Q: What does RPBE on rescaled PBEsol geometries give for the (12 5 5) facet of tungsten (Im-3m, cubic) (unreconstructed (211) vicinal) (remark: not checked against measurements)?
A: The specific surface energy is 3.42 J m⁻².

Q: What does DFT-PBEsol give for a single W adatom on one pseudomorphic layer of Ru grown on Ta(110) (remark: the same calculation in r2SCAN+rVV10 missed its lab check on metal adatoms; the adatom is metastable, as it's lower once it enters or rearranges the surface; the adatom is partly embedded, or the surface buckles under it; the clean slab's structure differs between functionals; the added element's arrangement is assumed)?
A: The E_ads (vs. isolated atom, negative = bound) is -8.180 eV.

Q: What does DFT-PBEsol give for GaN in the flat-layer P6_3/mmc-type hexagonal structure (planarity imposed), with Ca on 16.7% and Si on 16.7% of cation sites (wz (0001) in-plane lattice, ε_∥ = -2%, 1 SQS, Ga₃₂Ca₈Si₈N₄₈) (remark: not checked against measurements)?
A: The cell length a is 3.173 Å and the c-axis lattice constant is 5.776 Å.

Q: What does r²SCAN+rVV10 give for the reaction La-O + NH3 → La-NH2 + H-O of one molecule with one La-O bond in a-La₂Si₂O₇ (one 2.68-Å bond chosen as typical, the La under attack bonded to 7 O, the departing O to 1 Si and 3 La at 88°, 102° and 105° to that bond, in the reacted structure) (remark: a learned potential made the glass; other bonds change too)?
A: The distance of the departing oxygen atom from the attacked lanthanum atom is 4.63 Å, the distance between the attacked La and the N of the molecule is 2.33 Å, the distance d(N–H) between the molecule's N and the H being transferred is 3.26 Å and the d(O_leaving–H_transferred) is 1.03 Å.

Q: What does DFT-HSE06 give for titanium-site nickel in antiferrodistortive strontium titanate (charge -1, spin 1/2, about C1 symmetry, nucleus: Ti with 6 O at 1.84 to 2.04 Å, 3.88 Å from the atom with the most spin, mean of 2 alike) (remark: some of the distortion may be the host's own)?
A: The net spin within the atom's Voronoi cell is 0.015 electrons, the N_s↑ − N_s↓ in the atom's PAW sphere is 0.002 electrons, the p contribution to the site's PAW-sphere spin magnetisation is 0.003 electrons and the N_d↑ − N_d↓ in the atom's PAW sphere is 0.015 electrons.

Task: estimate the DFT-r2SCAN result for sulfur interstitial migration in trinickel aluminide (Pm-3m, cubic) (highest saddle point for 3D diffusion, S coordinated by 5 Ni and 2 Al, host Ni displaced from lattice sites) (remark: run without spin, though r2SCAN would give the crystal moments; rough, from a coarse k-mesh).
Answer: relaxation volume 21.1 Å³

Q: What does rev-vdW-DF2 give for the band of the symmetric Si-O stretch of O bonded to C and Si (mixed with the skeletal bend at Si bonded to C and three O; the higher in wavenumber of 2 such; one mode per cell) at the reacting site after the step O-H* + SiPh(OMe)3 → O-SiPh(OMe)2* + MeOH on OH-terminated α-Al₂O₃(0001) with 15.3 bridging OH nm⁻² (1.4 nm² per periodic cell) (remark: such values missed their lab check in r2SCAN+rVV10; the product may have lower forms)?
A: The harmonic wavenumber is 718 cm-1.

Task: estimate the DFT-HSE06 result for interstitial Ni in zinc-blende AlP (F-43m) (neutral) (remark: rough, as an atom is too loosely held to be harmonic).
Answer: onsite force constant Φ_ii of the nickel atom along any direction 1.1 eV/Å²

Task: estimate the r²SCAN+rVV10 result for a shorted FeCAP made of (111)-oriented Pca21 ZrO₂ and Ru(0001) electrodes (6 cation planes thick, hcp Ru strained to fit the film, abrupt single-domain model, polarization counted from cubic fluorite, polarized from bottom to top, with one O vacancy just under cation plane 3 from the bottom (by its place in the cubic fluorite), on a site that is fourfold in the bulk, one per 46 Å², neutral cell) (remark: not checked against measurements).
Answer: E_f(vacancy) (vs. O₂ at 0 K, uncorrected) 6.39 eV, defect-to-bottom-electrode electron transfer (Bader, electrode atoms only) 0.05 and net electrons gained by the top electrode's host atoms from the defect (QTAIM) 0.04

Task: estimate the rev-vdW-DF2 result for the band of the torsion of NH2 bonded to Al (mixed with the wag of NH2 bonded to Al; rock of NH2 bonded to Al; one mode per cell) at the reacting site before the step N-H* + HfCl4 → N-HfCl3* + HCl on AlN(10-10) surface with each top-layer Al capped by one NH₂ and each top-layer N by one H (0.9 nm² per periodic cell) (remark: less sure, as it couples to atoms that were held).
Answer: harmonic wavenumber 620 cm-1

Q: What does r²SCAN+rVV10 give for a freestanding (0001)-oriented film of wurtzite AlN (P63mc, 7 cation layers thick) (2 × 2, OH⁻ and H⁺ adsorbed on the positive and negative faces respectively, 3 of each per cell, 1 Ga for Al per 33 Å² cell in the outermost cation layer on the positive side) (remark: this method missed its lab check)?
A: The segregation energy of Ga from the film's middle, negative if favorable is 0.040 eV per Ga.

Task: estimate the transition-state theory on rev-vdW-DF2//r²SCAN+rVV10 result for the reaction AsH2* + H* → AsH* + H2(g) (elimination from an adsorbed fragment; the group's H leaves with the other site's H) at the two atoms of one dimer (Ge-AsH2 and Ge-H) on hydrogen-passivated (2×1) reconstruction of the germanium (001) surface, outside the reaction site (in-plane supercell area 2.56 nm²) (remark: not checked against measurements; its electronic state is in doubt).
Answer: common logarithm of the reaction rate constant over the barrier (s⁻¹) at T = 300 °C 1.5, common logarithm of the reaction rate constant over the barrier (s⁻¹) at T = 400 °C 3.4 and common logarithm of the reaction rate constant over the barrier (s⁻¹) at T = 500 °C 4.8